Computed values

adsorbate-free α-Al2O3(0001), ordered monolayer of the carboxylic acid C9H18O2 (R-COOH → RCOO* + H*, R = octyl, H* on a surface anion), packing density 3.41 molecules/nm², 2 per supercell
functional: BEEF-vdW on rev-vdW-DF2 geometries
remark: not checked against measurements
energy change per molecule on reaction of the gas with the uncoated surface (negative if energy is released): -2.69 eV

bare Cu(111), ordered monolayer of the phosphonic acid C8H19O3P (R-PO(OH)2 → RPO3* + H2, R = octyl), 4.55 molecules per nm², 1 per cell
functional: r²SCAN+rVV10 on rev-vdW-DF2 geometries
remark: not checked against measurements
energy change per molecule on reaction of the gas with the uncoated surface (negative if energy is released): -1.53 eV
surface work function prior to functionalisation: 4.96 eV

bare monoclinic ZrO2(-111), ordered monolayer of the thiol C4H10S (R-SH → RS* + H*, R = butyl, H* on a surface anion), 4.51 molecules per nm², 2 per cell
functional: BEEF-vdW on rev-vdW-DF2 geometries
remark: not checked against measurements; protons moved, so the layer isn't quite the equation's product
energy change per molecule on reaction of the gas with the uncoated surface (negative if energy is released): -0.83 eV

clean (100) facet of TiN, ordered monolayer of the carboxylic acid C7H6O2 (R-COOH → RCOO* + ½ H2, R = phenyl), packing density 4.48 molecules/nm², 2 per supercell
functional: BEEF-vdW on rev-vdW-DF2 geometries
remark: not checked against measurements
energy change per molecule on reaction of the gas with the uncoated surface (negative if energy is released): -2.29 eV
surface work function prior to functionalisation: 3.14 eV

bare Ru(0001), ordered monolayer of the carboxylic acid C7H6O2 (R-COOH → RCOO* + ½ H2, R = phenyl), 3.97 molecules per nm², 2 per cell
functional: BEEF-vdW on rev-vdW-DF2 geometries
remark: not checked against measurements
energy change per molecule on reaction of the gas with the uncoated surface (negative if energy is released): -1.32 eV
surface work function prior to functionalisation: 5.23 eV

bare Au(111), ordered monolayer of the thiol C12H26S (R-SH → RS* + ½ H2, R = dodecyl), 3.92 molecules per nm², 2 per cell
functional: optB88-vdW on rev-vdW-DF2 geometries
remark: not checked against measurements; without the metal adatoms that real thiolates bind; without the herringbone reconstruction
energy change per molecule on reaction of the gas with the uncoated surface (negative if energy is released): -1.84 eV

hydroxylated α-cristobalite SiO2(101) with 4.9 OH/nm² as single silanols, ordered monolayer of the silanetriol C12H12O3Si (O-H* + R-Si(OH)3 → O-Si(OH)2R* + H2O, R = biphenyl-4-yl), packing density 4.9 molecules/nm², 2 per supercell
functional: rev-vdW-DF2
remark: not checked against measurements; the silanes aren't cross-linked; includes a rearrangement of the surface
energy change per molecule on reaction of the gas with the uncoated surface (negative if energy is released): -1.06 eV
reaction energy per unit area relative to the uncoated surface and gas-phase molecules (negative = favorable): -5.2 eV/nm²

clean (111) facet of Cu2O, ordered monolayer of the phosphonic acid C2H7O3P (R-PO(OH)2 → RPO3H* + H*, R = ethyl, H* on a surface anion), packing density 3.23 molecules/nm², 1 per supercell
functional: BEEF-vdW on rev-vdW-DF2 geometries
remark: not checked against measurements; a non-stoichiometric surface may be more stable; includes a rearrangement of the surface
energy change per molecule on reaction of the gas with the uncoated surface (negative if energy is released): -2.03 eV

bare Mo(110) surface, ordered monolayer of the phosphonic acid C4H11O3P (R-PO(OH)2 → RPO3H* + ½ H2, R = butyl), packing density 4.09 molecules/nm², 2 per supercell
functional: BEEF-vdW on rev-vdW-DF2 geometries
remark: not checked against measurements
energy change per molecule on reaction of the gas with the uncoated surface (negative if energy is released): -2.44 eV
surface work function prior to functionalisation: 4.80 eV

bare Co(0001) surface, ordered monolayer of the thiol C11H24OS (R-SH → RS* + ½ H2, R = 11-hydroxyundecyl), packing density 3.81 molecules/nm², 1 per supercell
functional: BEEF-vdW on rev-vdW-DF2 geometries
remark: not checked against measurements
energy change per molecule on reaction of the gas with the uncoated surface (negative if energy is released): -1.95 eV
surface work function prior to functionalisation: 5.14 eV

bare W(110) surface, ordered monolayer of the thiol C11H24OS (R-SH → RS* + ½ H2, R = 11-hydroxyundecyl), packing density 4.04 molecules/nm², 2 per supercell
functional: r²SCAN+rVV10 on rev-vdW-DF2 geometries
remark: not checked against measurements
energy change per molecule on reaction of the gas with the uncoated surface (negative if energy is released): -3.54 eV
surface work function prior to functionalisation: 5.02 eV

bare (101)-oriented anatase TiO2 substrate, ordered monolayer of the thiol C12H26S (R-SH → RS* + H*, R = dodecyl, H* on a surface anion), packing density 3.45 molecules/nm², 2 per supercell
functional: rev-vdW-DF2
remark: not checked against measurements; protons moved, so the layer isn't quite the equation's product
energy change per molecule on reaction of the gas with the uncoated surface (negative if energy is released): -1.67 eV
reaction energy per unit area relative to the uncoated surface and gas-phase molecules (negative = favorable): -5.8 eV/nm²

bare monoclinic WO3(001), ordered monolayer of the thiol C10H5F17S (R-SH → RS* + H*, R = 1H,1H,2H,2H-perfluorodecyl, H* on a surface anion), 1.84 molecules per nm², 1 per cell
functional: optB88-vdW on rev-vdW-DF2 geometries
remark: not checked against measurements; protons moved, so the layer isn't quite the equation's product
energy change per molecule on reaction of the gas with the uncoated surface (negative if energy is released): -2.19 eV

bare monoclinic HfO2(-111), ordered monolayer of the thiol C2H6S (R-SH → RS* + H*, R = ethyl, H* on a surface anion), 4.58 molecules per nm², 2 per cell
functional: r²SCAN+rVV10 on rev-vdW-DF2 geometries
remark: not checked against measurements; protons moved, so the layer isn't quite the equation's product
energy change per molecule on reaction of the gas with the uncoated surface (negative if energy is released): -1.45 eV

bare Ag(111), ordered monolayer of the thiol C6H5F9S (R-SH → RS* + ½ H2, R = 1H,1H,2H,2H-perfluorohexyl), 2.32 molecules per nm², 1 per cell
functional: rev-vdW-DF2
remark: not checked against measurements; without the metal adatoms that real thiolates bind
energy change per molecule on reaction of the gas with the uncoated surface (negative if energy is released): -1.14 eV
reaction energy per unit area relative to the uncoated surface and gas-phase molecules (negative = favorable): -2.6 eV/nm²

bare Ir(111) surface, ordered monolayer of the phosphonic acid C12H27O3P (R-PO(OH)2 → RPO3H* + ½ H2, R = dodecyl), packing density 3.93 molecules/nm², 1 per supercell
functional: optB88-vdW on rev-vdW-DF2 geometries
remark: not checked against measurements; a thicker slab probably binds a little more strongly
energy change per molecule on reaction of the gas with the uncoated surface (negative if energy is released): -2.74 eV